DFT results

Within DFT (PBEsol), a neutral P vacancy (site 1 of 2) in Ga5AlP2As4 (P3m1) (36-atom cell) is found to have a theoretical E_LUMO − E_HOMO of 0.000 eV. Within DFT (PBEsol), neutral V_P in B₄N₃P (Amm2, orthorhombic) (64 atoms per supercell) is found to have a theoretical E_LUMO − E_HOMO of 0.000 eV. Pb_Cu in AgCuCdSiTe₄ (I-4, tetragonal) (dopant: Pb, 12.5%) was studied in hybrid DFT (HSE06), where its theoretical E_LUMO − E_HOMO equals 0.000 eV. Within DFT (r2SCAN), Zn_In (site 1 of 4) in In₄Ga₃Sb₇ (Cm, monoclinic) (substituted fraction x = 1/12) is found to have a theoretical E_LUMO − E_HOMO of 0.000 eV. Within HISS, Cs4LiNi5S8 (P1) (middle pair) is found to have a theoretical E_LUMO − E_HOMO of 1.874 eV, a net magnetic moment of the simulation cell (spin only) of 2 Bohr magnetons and a largest atomic spin magnetic moment of 1.007 Bohr magnetons. Within hybrid DFT (HSE06), neutral Biᵢ in elemental bismuth (P6₃/mmc, hexagonal) (32 atoms per supercell) is found to have a theoretical E_LUMO − E_HOMO of 0.000 eV. Within DFT (PBEsol), Sn substituting for Si (site 5 of 7) in Si11C (Pmm2) (1 in 44) is found to have a theoretical E_LUMO − E_HOMO of 0.000 eV. Within hybrid DFT (HSE06), Ag_Cd (site 5 of 7) in Cd₇Se₆Te (R3m, rhombohedral) (substituted fraction x = 1/21) is found to have a theoretical E_LUMO − E_HOMO of 0.000 eV. Within hybrid DFT (HSE06), Bi_Si (site 4 of 6) in Si₈CGe₇ (Pmm2, orthorhombic) (substituted fraction x = 1/16) is found to have a theoretical E_LUMO − E_HOMO of 0.000 eV. Within r2SCANh, Se_Te (3-fold site) in sulphotsumoite (Bi₃Te₂S) (substituted fraction x = 1/16) is found to have a theoretical E_LUMO − E_HOMO of 0.113 eV. Within AM05, neutral V_Ir in Ir₃Si₇ (Im-3m, cubic) (40 atoms per supercell) is found to have a theoretical E_LUMO − E_HOMO of 0.000 eV. Ca₂RuAgO₆ (R3, rhombohedral) was studied in DFT (PBEsol), where its theoretical E_LUMO − E_HOMO equals 0.000 eV. Cd_Ga (site 1 of 3) in InGa₆Sb₇ (P1, triclinic) (substituted fraction x = 1/12) was studied in DFT (LDA), where its theoretical E_LUMO − E_HOMO equals 0.000 eV. Na2AgTlF6 (R3) was studied in hybrid DFT (HSE06), where its theoretical E_LUMO − E_HOMO equals 3.054 eV. Nb_Cr in VMo₂CrO₆ (R3, rhombohedral) (substituted fraction x = 1/4) was studied in hybrid DFT (HSE06) (remark: doubtful), where its theoretical E_LUMO − E_HOMO equals 0.000 eV. As_Cu in cubic cuprous nitride (dopant: As, 8.33%) was studied in hybrid DFT (HSE06), where its theoretical E_LUMO − E_HOMO equals 0.000 eV. Ge₅C (P-3m1, trigonal) was studied in SCAN+rVV10, where its theoretical E_LUMO − E_HOMO equals 0.000 eV. Neutral V_In (site 7 of 7) in ordered In₀.₈₇₅Ga₀.₁₂₅Se (P3m1, trigonal) (48 atoms per supercell) was studied in r2SCAN+D4, where its theoretical E_LUMO − E_HOMO equals 0.000 eV. Neutral V_Sr in SrCuF₄ (I4/mcm, tetragonal) (24 atoms per supercell) was studied in hybrid DFT (HSE06), where its theoretical E_LUMO − E_HOMO equals 0.718 eV, its net magnetic moment of the simulation cell (spin only) equals 2 Bohr magnetons and its largest atomic spin magnetic moment equals 0.812 Bohr magnetons. Within r2SCAN0, Na_Ca in BaCa₂MgSi₂O₈ (P-3, trigonal) (substituted fraction x = 1/6) is found to have a theoretical E_LUMO − E_HOMO of 0.000 eV, a net magnetic moment of the simulation cell (spin only) of 1 Bohr magnetons and a largest atomic spin magnetic moment of 0.264 Bohr magnetons. Neutral V_Si (site 3 of 4) in ordered Sn₀.₄Ge₀.₂Si₀.₄ (P1, triclinic) (30 atoms per supercell) was studied in hybrid DFT (HSE06), where its theoretical E_LUMO − E_HOMO equals 0.000 eV. Within hybrid DFT (HSE06), neutral v_O (site 2 of 3) in SrHfV₂O₈ (P-1, triclinic) (36 atoms per supercell) is found to have a theoretical E_LUMO − E_HOMO of 2.522 eV. Within hybrid DFT (HSE06), Ge_Te in Cu₂HgSnTe₄ (I-42m, tetragonal) (substituted fraction x = 1/16) is found to have a theoretical E_LUMO − E_HOMO of 0.000 eV. Ga_Al (next to 4 P) in Al₄NP₃ (Amm2, orthorhombic) (substituted fraction x = 1/24) was studied in DFT (PBEsol), where its theoretical E_LUMO − E_HOMO equals 0.000 eV. Neutral N_P (site 2 of 3) in Ga₆NP₃As₂ (P1, triclinic) (24 atoms per supercell) was studied in hybrid DFT (HSE06), where its theoretical E_LUMO − E_HOMO equals 0.103 eV. Within DFT (PBEsol), neutral V_Te (4-fold site) in sylvanite AuAgTe₄ (24 atoms per supercell) is found to have a theoretical E_LUMO − E_HOMO of 0.000 eV. Within DFT (PBEsol), In4NAs3 (P-4m2) is found to have a theoretical E_LUMO − E_HOMO of 0.000 eV. Neutral Znᵢ in Cd₅ZnS₂Te₄ (Pm, monoclinic) (24 atoms per supercell) was studied in DFT (r2SCAN) (remark: doubtful: the k-points may have missed a band edge, or a crossing of bands), where its theoretical E_LUMO − E_HOMO equals 0.336 eV. Neutral V_P (site 1 of 3) in ordered InP₀.₇₅Sb₀.₂₅ (P1, triclinic) (32 atoms per supercell) was studied in DFT (PBEsol) (remark: doubtful: the moment doesn't fit the electron count, so bands are partly filled on this k-mesh), where its theoretical E_LUMO − E_HOMO equals 0.000 eV. Within RS-DDH, Ce_Ba in scheelite-type barium molybdate(VI) (I4₁/a, tetragonal) (substituted fraction x = 1/4) is found to have a theoretical E_LUMO − E_HOMO of 0.000 eV, a net magnetic moment of the simulation cell (spin only) of 2 Bohr magnetons and a largest atomic spin magnetic moment of 0.996 Bohr magnetons. La₃FeAl₂O₉ (P-3m1, trigonal) was studied in hybrid DFT (HSE06), where its theoretical E_LUMO − E_HOMO equals 3.606 eV and its largest atomic spin magnetic moment equals 4.127 Bohr magnetons. Within HISS, Pt substituting for Pd in a sheet of PdF4 (1 in 4) is found to have a theoretical E_LUMO − E_HOMO of 1.682 eV.